Simulation summary

r2SCAN+U predicts that rubidium hexafluorotungstate(V) in P-1 has a B$_0$ of 18 GPa.

r2SCAN+rVV10 predicts that anti-Ruddlesden-Popper Bi$_2$Ba$_4$O has a modulus of rigidity (G) of 22.1 GPa, an elastic modulus (E) of 55.4 GPa, a Poisson's ratio (μ) of 0.25, a D$_{calc}$ of 6.33 g/cc, an inverse volume compressibility of 37.1 GPa and an A$_U$ of 0.14.

r2SCAN+U shifted to the HSE06 gap predicts that NiMg$_3$O$_4$ in Pm-3m has a n$_∞$ of 1.82, a high-frequency dielectric constant of 3.31, a n at 589 nm of 1.85, an Abbe value of 39, a lowest photon energy with direct absorption coefficient α$_{dir}$ ≥ 1 μm⁻¹ of 5.48 eV and a calculated optical absorption onset relative to E$_g$ of 0.40 eV.

r2SCAN+rVV10 predicts that BiNa$_3$Cl$_6$ in R-3 has a DOS effective mass m$_d$* of the conduction band of 4.4 m0, a conduction-band effective DOS at 300 K of 2.3e+20 per cm³, a gap to the next-higher conduction band of 0.11 eV, a m$_h$* of 4.5 m0, a hole DOS effective mass of 5.5 m0 and an effective DOS N$_v$ (T = 300 K) of 3.2e+20 per cm³.

r²SCAN gives Sn$_2$Ga in C2/m a Ga 4s orbital occupancy per atom of 1.4, an occupied Ga 4s band center relative to the Fermi level of -5.48 eV, a Ga 4p orbital occupancy per atom of 1.8, an occupied Ga 4p band center relative to the Fermi level of -4.17 eV, a Sn 5s orbital occupancy per atom of 1.6 and an occupied Sn 5s band center relative to the Fermi level of -6.56 eV.

r²SCAN gives Ga$_5$ZnMg$_2$ in Pbam an enthalpy of formation of -0.04 eV/atom.

HSE06 predicts that CsRhSe$_2$O$_8$ in P-3 has a calculated minimum direct energy gap of 3.87 eV and a calculated E$_g$ (with SOC) of 3.84 eV.

r²SCAN gives BaSi(PO4)2 in C2/m an elastic stiffness C44 of 57.9 GPa, an elastic stiffness C55 of 52.7 GPa, an elastic stiffness C66 of 67.7 GPa, an elastic stiffness C15 of -28.4 GPa, an elastic stiffness C25 of -9.7 GPa and an elastic stiffness C35 of -11.9 GPa.

r2SCAN+rVV10 predicts that Bi$_2$O$_2$BrCl in P4mm has a DOS effective mass m$_d$* of the conduction band of 0.41 m0, a conduction-band effective DOS at 300 K of 6.6e+18 per cm³, a gap to the next-higher conduction band of 0.44 eV, a m$_h$* of 1.8 m0, a hole DOS effective mass of 5.5 m0 and an effective DOS N$_v$ (T = 300 K) of 3.2e+20 per cm³.

r²SCAN predicts that Sn$_2$Au$_4$Ba$_3$ in C2/m has a m(Sn) of 0.04 Bohr magnetons.

r²SCAN gives VCsP$_2$S$_7$ in C2 a total magnetic moment per atom of 0.00 μB/atom.

r²SCAN gives IrTiZr in Pnma a shortest Ti–Ir distance of 2.53 Å and a shortest Zr–Ir distance of 2.68 Å.

r2SCAN+rVV10 gives KSn3Br7 in C2/m a ΔE(VB1–VB2) of 0.22 eV.

r²SCAN predicts that Ga$_2$Sr$_2$Ge$_3$ in Cmcm has a Ge 4p orbital occupancy per atom of 3.1 and an occupied Ge 4p band center relative to the Fermi level of -2.96 eV.

r2SCAN+rVV10 predicts that C$_{10}$H$_{12}$CuN$_6$S$_2$ in P2$_1$/c has an absolute value of eQV_zz/h at the sulfur nucleus of 33.9 MHz and a S NQR frequency ν$_{NQR}$ (highest line) of 16.9 MHz.

r2SCAN+rVV10 predicts that Np$_2$TlRb$_3$S$_6$ in C2/m has a c-axis hole effective mass of 1.3 m0, a m$_h$* along b of 1.6 m0 and a m$_h$* normal to the bc plane of 22 m0.

r²SCAN predicts that Sn$_6$AuAg in R-3 has a L* value of 92, a CIELAB a* of 1, a CIE 1976 b* coordinate of 0.00 and a chroma C* of 1.

r²SCAN predicts that Ni$_{12}$SiB$_5$ in Immm has a shortest B–B distance of 1.79 Å, a shortest Ni–B distance of 1.98 Å and a shortest Ni–Si distance of 2.34 Å.

r2SCAN+rVV10 predicts that ZnIrCaSr in R3m has an enthalpy of formation of -0.31 eV/atom.

r2SCAN+rVV10 gives Hg$_2$SiF$_5$ in Cm a plasma frequency of 3.49 eV, a root mean square (RMS) electron velocity on the Fermi surface of 13.1 ×10⁵ m/s, an interconnect figure of merit ρλ of 52.6 ×10⁻¹⁶ Ω m², a smallest principal plasma frequency of 0.11 eV, a largest principal value of ω$_p$ of 6.03 eV and a figure of merit ρλ along the optimal transport axis of 17.6 ×10⁻¹⁶ Ω m².

HSE06 predicts that Ce2Ti2O5Se2 in I4/mmm has a maximum absolute local magnetic moment on Ce (atomic-sphere integration) of 0.95 Bohr magnetons.

r2SCAN+rVV10 gives CsAtCl$_2$ in R-3m a DOS effective mass m$_d$* of the conduction band of 2.1 m0, a conduction-band effective DOS at 300 K of 7.5e+19 per cm³, a gap to the next-higher conduction band of 3.25 eV, a m$_h$* of 1.4 m0, a hole DOS effective mass of 3.4 m0 and an effective DOS N$_v$ (T = 300 K) of 1.5e+20 per cm³.

r²SCAN gives Ga$_2$ZnCoLa in P4/mmm a La 5d orbital occupancy per atom of 2.5, an occupied La 5d band center relative to the Fermi level of -2.49 eV, a La 4f orbital occupancy per atom of 0.1, an occupied La 4f band center relative to the Fermi level of -1.93 eV, a Co 3d orbital occupancy per atom of 8.0 and an occupied Co 3d band center relative to the Fermi level of -2.31 eV.

HSE06 predicts that Sc$_5$SbSe$_5$ in C2/m has a calculated energy band gap of 0.00 eV.